Computed values

When tetragonal TiZn<sub>12</sub> [I4/mmm, tetragonal] is calculated with DFT (r2SCAN), the plasma energy ħω_p is 3.64 eV, the square root of the mean-square Fermi velocity is 5.76 ×10⁵ m/s, the ρ<sub>0λ</sub> product is 23.8 ×10⁻¹⁶ Ω m², the smallest principal plasma frequency is 3.14 eV, the maximum Drude plasma frequency is 4.48 eV and the product of resistivity and electron mean free path along the most favourable axis is 17.4 ×10⁻¹⁶ Ω m².
We ran DFT (r2SCAN) on rhombohedral EuGe(BO<sub>3</sub>)<sub>2</sub> [R-3, rhombohedral] and found that its formation energy from the elements is -2.55 eV atom⁻¹.
When monoclinic Ba<sub>2</sub>HgWO<sub>6</sub> [C2/m, monoclinic] is calculated with DFT (r2SCAN), the formation energy from the elements is -2.40 eV atom⁻¹.
When tetragonal MnPd<sub>5</sub>S [P4/mmm, tetragonal] is calculated with DFT (r2SCAN), the electron occupation of the 3d subshell per manganese atom is 5.4, the band center ε_3d − E<sub>F</sub> of occupied Mn states is -2.94 eV, the electron occupation of the 4d subshell per palladium atom is 9.3, the band center ε_4d − E<sub>F</sub> of occupied Pd states is -2.94 eV, the electron occupation of the 3p subshell per sulfur atom is 4.3 and the band center ε_3p − E<sub>F</sub> of occupied S states is -6.16 eV.
We ran DFT (r2SCAN) on cubic CrSbTe [P2<sub>1</sub>3, cubic] and found that its energy above the convex hull is 39 meV atom⁻¹, its cohesive energy E<sub>c</sub> is 3.02 eV atom⁻¹, its crystal density is 6.73 g/cm3 and its energy of formation including the spin-orbit interaction is -0.250 eV atom⁻¹.
When rhombohedral TiTeS [R-3m, rhombohedral] is calculated with r²SCAN+rVV10, the shear modulus μ is 19.6 GPa, the E is 48.9 GPa, the Poisson's ratio ν is 0.25, the crystal density is 4.84 g/cm3, the bulk modulus (K) is 28.1 GPa and the universal elastic anisotropy index is 3.0.
We ran DFT (r2SCAN) on orthorhombic CaSn<sub>2</sub>O<sub>5</sub> [Cmcm, orthorhombic] and found that its average volume per atom is 14.2 A^3/atom.
We ran hybrid DFT (HSE06) on orthorhombic TlBa<sub>2</sub>LaCu<sub>2</sub>O<sub>7</sub> [Pmm2, orthorhombic] and found that its largest magnitude of the magnetisation integrated over one Cu-centred atomic sphere is 0.67 μB.